Computed values

Calculations on the (010) surface plane of orthorhombic CsTlCu₂Cl₄ (space group No. 23) (7.9 Å film) with vdW-DF2 yield an IP of 6.36 eV. Calculations on monoclinic Pd₂Cu₃ (space group No. 12) with DFT (r2SCAN) yield an average DOS within approximately ±0.4 eV of the Fermi level of 0.366 states/eV per atom. Calculations on the (112̄0) surface plane of trigonal ordered Rb₀.₅Na₀.₅PbAs (space group No. 156) (6.4 Å film) with HISS yield an electron affinity of 3.08 eV. With DFT (r2SCAN), we obtain for neutral V_Mg (next to 3 In, 1 Ir, 4 Mg and 3 Pd) in hexagonal Mg₄IrPdIn₂ (space group No. 187) (32-atom cell) a mean radial displacement of the defect's first coordination shell (positive outward) of -0.211 Å and a maximum host-atom displacement Δr_max of 0.677 Å. Calculations on Cd_Sn in hexagonal Ba₅Al₅Sn (space group No. 187) (1 in 4) with HSEsol yield an average DOS within approximately ±0.4 eV of the Fermi level of 0.381 states/eV per atom. Calculations on monoclinic ScIn₂Ga₄AlAs₈ (space group No. 6) with hybrid DFT (HSE06) yield an E_mix (ref. In₃Ga₄AlAs₈ and Sc₃Ga₄AlAs₈, both Pm) of 2.813 meV atom⁻¹. With r2SCAN+D3(BJ), we obtain for Hf2ZrSnS8 (space group C2/m) a harmonic mean of the directional hole effective masses of 0.816 m0. Calculations on monoclinic ordered Sb₃Te₀.₅Se₁.₅ (space group No. 6) with DFT-PBEsol yield a volume of 27.9 Å³/atom. Calculations on Cu_Sn in Ruddlesden-Popper Ba₂SnO₄ (1 in 5) with hybrid DFT (HSE06) yield a calculated widest gap in the density of states around E_F of 2.647 eV, a calculated gap between the highest occupied and lowest unoccupied levels of 1.414 eV, a total magnetic moment per cell of 1 μ_B and a maximum site-projected spin moment of 0.570 μ_B. Calculations on the (101̄0) surface plane of hexagonal LuIrSn (space group No. 189) (6.4 Å film) with DFT-PBEsol yield an average DOS within approximately ±0.2 eV of the Fermi level of 0.889 states/eV per atom. With DFT (LDA), we obtain for Al_In (site 4 of 5) in monoclinic ordered In₀.₈₇₅Ga₀.₁₂₅P₀.₇₅Sb₀.₂₅ (space group No. 8) (1 in 14) (remark: doubtful: it includes the strain energy of another functional's geometry) a ΔE_sub of -0.56 eV. With HSE03+SOC, we obtain for a slab cut parallel to the (112̄0) plane of CaNiSi₂ (about 8 Å thick (on the ordered crystal's own axes), with Sr for the outermost Ca) an electron work function of 3.39 eV. Calculations on the (112̄0) surface plane of hexagonal SrCuAs (space group No. 194) (8.4 Å film) with DFT (LDA) yield an electron affinity of 3.20 eV. Measurements on W0.2Mo0.8Se2 (alloy, P63/mmc) find a smallest direct gap of 1.55 eV (single crystal, 300 K, A exciton transition energy, exciton binding not added, piezoreflectance). With B3LYP, we obtain for monoclinic ordered W₀.₂Mo₀.₈Se₂ (space group No. 8) a calculated widest gap in the density of states around E_F of 1.853 eV and a calculated gap between the highest occupied and lowest unoccupied levels of 1.853 eV. Calculations on the (100) surface plane of tetragonal ZrTa₂WC₄ (space group No. 119) (11.2 Å film) with DFT-PBEsol yield a surface energy per unit area of 1.60 J/m2. Calculations on S substituting for Te in Ti5Te4 (space group I4/m) (1 in 12) with DFT (r2SCAN) yield an a of 10.15 Å, a unit-cell parameter c of 3.724 Å, an average nearest-neighbor distance at the 6-coordinate dopant site of 2.535 Å and a ΔV_atom/V_atom of -1.863 %.